Computed values

In-Ga-Zn oxide (amorphous, 1:2:1 metal atomic ratio), O atom (bonded to 1 In and 3 Ga at 1.87 to 2.60 Å), defect-free, quenched sample 2
functional: r²SCAN
remark: such values missed their lab check; a learned potential made the glass
¹⁷O NMR quadrupolar coupling parameter C_Q: 5.10 MHz
asymmetry η<sub>Q</sub> of the quadrupole coupling tensor: 0.04

am-InGaZnO<sub>4</sub>, O atom (bonded to 2 In and 1 Ga; 3.83 Å from the defect) at an O vacancy (charge +2; the missing O was bonded to 2 In and 1 Ga; nearest metals In at 2.3 Å, In at 2.5 Å, Ga at 3.0 Å, In at 3.2 Å and Ga at 3.4 Å)
functional: HSE06 on r2SCAN geometries
remark: such values missed their lab check; a learned potential made the glass
¹⁷O NMR quadrupolar coupling parameter C_Q: 5.36 MHz

In-Ga-O in the amorphous phase (In:Ga at. ratio 1:5), O atom (bonded to 1 In and 2 Ga; 2.27 Å from the defect) at an O vacancy holding one H (charge +1; as H on metal; the missing O was bonded to 3 Ga; nearest metals Ga at 2.0 Å, Ga at 2.2 Å, Ga at 2.7 Å, Ga at 3.0 Å and Ga at 3.3 Å)
functional: LAK on r2SCAN geometries
remark: such values missed their lab check; a learned potential made the glass; includes a lasting rearrangement of the glass
¹⁷O NMR quadrupolar coupling parameter C_Q: 5.76 MHz

In-Ga-Zn oxide (amorphous, 2:1:1 metal atomic ratio), O atom (bonded to 2 In and 1 Ga at 1.94 to 2.22 Å), defect-free, quenched sample 6
functional: HSE06 on r2SCAN geometries
remark: such values missed their lab check; a learned potential made the glass
¹⁷O NMR quadrupolar coupling parameter C_Q: 2.94 MHz